AlGaAs2(100) [zincblende (110)] deposited on Si3Ge(112) [diamond structure (110)], lattice match 2 by r2SCAN+rVV10 with HSE06 band edges (remark: not checked against measurements) → ΔE_v (film relative to the substrate) -0.48 eV, ΔE_c (film relative to the substrate) 0.45 eV
I4/mcm BaTe2(100) on I4/mmm Na4OI2(001) by r2SCAN+rVV10 with HSE06 band edges → ΔE_v (film relative to the substrate) 1.53 eV, ΔE_c (film relative to the substrate) -1.12 eV
PrOBr(001) deposited on BaSe(100) by r2SCAN+rVV10 with HSE06 band edges (remark: 4f levels left out) → ΔE_v (film relative to the substrate) -3.10 eV, ΔE_c (film relative to the substrate) -0.39 eV
SrMg2N2(0001) deposited on In4Sn3O12(01-1) by r2SCAN+rVV10 with HSE06 band edges → ΔE_v (film relative to the substrate) 2.39 eV, ΔE_c (film relative to the substrate) 2.55 eV